DFT results

With r2SCAN-D4/SMD//B3LYP-D4, we obtain for the aqueous cleavage of the Si-O bond of SiF3-OH by OH⁻ (3 additional explicit water molecules, 1 M etchant, associative mechanism) (remark: this method missed its lab check) a maximum Gibbs energy rise from the reactants or any minimum to a later transition state at 25 °C of 55.1 kJ/mol and a log10 of the reaction rate per bond in 1/s from the Eyring equation at 25 °C with 1 M etchant of 3.1. Calculations on the aqueous cleavage of the Si-O bond of Si(CH=CH2)(OH)2-OSiH3 (a cluster model of a low-k film or a silane's monolayer) by HF (3 additional explicit water molecules, 1 M etchant, associative mechanism) with PBE0-D3(BJ)/SMD//B3LYP-D4 (remark: this method missed its lab check) yield a maximum Gibbs energy rise from the reactants or any minimum to a later transition state at 25 °C of 53.3 kJ/mol and a log10 of the reaction rate per bond in 1/s from the Eyring equation at 25 °C with 1 M etchant of 3.5. With ωB97M-V/SMD//B3LYP-D4, we obtain for the aqueous cleavage of the Al-O bond of Al(OH)2(H2O)-OSi(OH)3 (a cluster model of a silicate of Al) by acetic acid (with 3 extra explicit water molecules and 1 M etchant, route where the new group first attaches to the metal) (remark: this method missed its lab check; the metal has fewer neighbors than in many solids, so may react far more easily than its film; the metal may hold too few waters; ωB97M-V's barriers on metals are below measured ones; forms with a further bridge, which can be much lower, were left out) an activation free energy at 25 °C (largest rise from the reactants or any earlier minimum, on or off the pathway) of 43.2 kJ/mol and a log10 of the reaction rate per bond in 1/s from the Eyring equation at 25 °C with 1 M etchant of 5.2. Calculations on acid-promoted hydrolysis of the Si–C linkage in Si(CH₂SiH₃)(OH)₂–CH₂SiH₃ (model compound for SiC or SiCO) with aqueous H₃O⁺ (with 3 extra water molecules treated explicitly, 1 mol L⁻¹ etchant, direct pathway involving no adduct) with DLPNO-CCSD(T)/CBS//B3LYP-D4 plus ωB97M-V/SMD solvation (remark: this method missed its lab check; a lower path may exist; probably too high, as the hydronium must stay beside the bond) yield a maximum Gibbs energy rise from the reactants or any minimum to a later transition state at 25 °C of 164.7 kJ/mol and a log10 of the reaction rate per bond in 1/s from the Eyring equation at 25 °C with 1 M etchant of -16.1. With ωB97M-V/SMD//B3LYP-D4, we obtain for the aqueous cleavage of the Si-O bond of Si(OSi(OH)3)2F-OSi(OH)3 (a cluster model of SiO2) by water (microsolvated by 3 additional waters, in pure water, associative channel) (remark: this method missed its lab check) a maximum Gibbs energy rise from the reactants or any minimum to a later transition state at 25 °C of 59.7 kJ/mol and a per-bond log10 TST rate (rate in s⁻¹) in water alone at T = 25 °C of 2.3. With LC-ωPBE-D3(BJ)/SMD//B3LYP-D4, we obtain for acid hydrolysis of the Si–N bond in the SiBN cluster model Si(NH₂)₃-NHBH₂ by aqueous H₃O⁺ (3 additional explicit water molecules, 1 M etchant, associative mechanism) (remark: this method missed its lab check; probably overstates the barrier, as another protonated group would leave first; ωB97M-V's Si-N barriers are far below those from measured etch rates) a maximum Gibbs energy rise from the reactants or any minimum to a later transition state at 25 °C of 114.5 kJ/mol and a log10 of the reaction rate per bond in 1/s from the Eyring equation at 25 °C with 1 M etchant of -7.3. With PBE0-D3(BJ)/SMD//B3LYP-D4, we obtain for the aqueous oxidation of the Si-Si bond of SiH3-SiH3 (a cluster model of silicon) by H2O2 (3 further explicit waters, etchant at 1 mol/L, multistep oxidation) (remark: this method missed its lab check) a maximum Gibbs energy rise from the reactants or any minimum to a later transition state at 25 °C of 122.2 kJ/mol and a log10 of the reaction rate per bond in 1/s from the Eyring equation at 25 °C with 1 M etchant of -8.6. Calculations on the rupture of the Hf–O linkage of HfF₃–OSi(OH)₃ (a molecular model of hafnium silicate) on reaction with HCl in water (3 additional explicit water molecules, 1 M pre-associated etchant, alternative to the lowest pathway found, incoming group binds to the metal first) with r2SCAN-D4/SMD//B3LYP-D4 (remark: this method missed its lab check; the metal has fewer neighbors than in many solids, so may react far more easily than its film; the metal may hold too few waters; ωB97M-V's barriers on metals are below measured ones; forms with a further bridge, which can be much lower, were left out) yield a maximum Gibbs energy rise from the reactants or any minimum to a later transition state at 25 °C of 37.0 kJ/mol. With LC-ωPBE-D3(BJ)/SMD//B3LYP-D4, we obtain for the aqueous cleavage of the Si-O bond of Si(CH2SiH3)(OH)2-OSiH3 (a cluster model of a low-k film or a silane's monolayer) by HF (3 additional explicit water molecules, 1 M etchant, associative mechanism) (remark: this method missed its lab check) a maximum Gibbs energy rise from the reactants or any minimum to a later transition state at 25 °C of 65.1 kJ/mol and a log10 of the reaction rate per bond in 1/s from the Eyring equation at 25 °C with 1 M etchant of 1.4. Calculations on attack by H₂O₂, with retention of its O–O bond, that ruptures the Ga–O bond of a GaF₂(H₂O)-OGa(OH)₂(H₂O) cluster representing Ga₂O₃ in aqueous medium (with 3 extra explicit water molecules and 1 M etchant, route where the new group first attaches to the metal) with PBE0-D3(BJ)/SMD//B3LYP-D4 (remark: this method missed its lab check; the metal has fewer neighbors than in many solids, so may react far more easily than its film; the metal may hold too few waters; ωB97M-V's barriers on metals are below measured ones; forms with a further bridge, which can be much lower, were left out) yield a maximum Gibbs energy rise from the reactants or any minimum to a later transition state at 25 °C of 50.0 kJ/mol and a log10 of the reaction rate per bond in 1/s from the Eyring equation at 25 °C with 1 M etchant of 4.0. With ωB97M-V/C-PCM//B3LYP-D4, we obtain for the reaction of water with Ge(OH)₃-OSiH₃ (SiGe oxide cluster model) that breaks the Ge–O bond in aqueous solution (3 additional explicit water molecules, pure water, associative pathway, not the lowest one found) (remark: this method missed its lab check) a maximum Gibbs energy rise from the reactants or any minimum to a later transition state at 25 °C of 59.1 kJ/mol. Calculations on Ge–H bond cleavage in the germanium cluster model GeH(GeH₃)₂-H by OH⁻ in aqueous solution (microsolvated by 6 extra waters, 1 mol/L etchant, direct reaction without forming an adduct, not the most favorable path found) with ωB97M-V/SMD//B3LYP-D4 (remark: this method missed its lab check; ωB97M-V's barriers for Ge and SiGe are far above those from measured etch rates) yield a maximum Gibbs energy rise from the reactants or any minimum to a later transition state at 25 °C of 130.0 kJ/mol.